Simulation summary

When the (10-10) BaCrS3 surface in P6_3/mmc, hexagonal (11.4 Å film) is calculated with HSE06 hybrid DFT, the net magnetic moment is 0.40 μB/atom.
We ran DFT (PBEsol) on the (100) NdNiSb2 surface in P4/nmm, tetragonal (4.3 Å film) and found that its net magnetic moment is 0.84 μB/atom.
When Gd3Pd3Cd2Sn in Amm2, orthorhombic is calculated with HSE06 hybrid DFT, the net magnetic moment is 2.49 μB/atom.
When the (001) Ir2Co5 surface in C2/m, monoclinic (5.6 Å film) is calculated with r2SCAN meta-GGA (remark: doubtful: two programs disagree under PBEsol), the net magnetic moment is 1.74 μB/atom.
We ran HSE12s on Co2Pd2Ni in R3m (remark: doubtful: the run may have ended in a false, metastable or unconverged electronic or spin state) and found that its net magnetic moment is 1.19 μB/atom.
We ran r2SCAN meta-GGA on Pu3Ga in Pm-3m (remark: not the ground state) and found that its net magnetic moment is 4.39 μB/atom.
When GdNbO4 in I41/a is calculated with DFT (PBEsol), the net magnetic moment is 1.17 μB/atom.
When ScVO3 in Pnma, orthorhombic is calculated with GAM, the net magnetic moment is 0.40 μB/atom.
We ran DFT (PBEsol) on the (11-20) Nb2V2CN3 surface in P3m1, trigonal (5.8 Å film) and found that its net magnetic moment is 0.16 μB/atom.
We ran r2SCAN meta-GGA on CoPt2 in I4/mmm, tetragonal and found that its net magnetic moment is 0.91 μB/atom.
We ran DFT (PBEsol) on Ti2FePtN in Cmmm, orthorhombic (remark: doubtful: it relaxed to a cell whose proportions differ from the given one's by over 8%) and found that its net magnetic moment is 0.18 μB/atom.
When MnFe3Ni in I4mm, tetragonal is calculated with WC, the net magnetic moment is 1.74 μB/atom.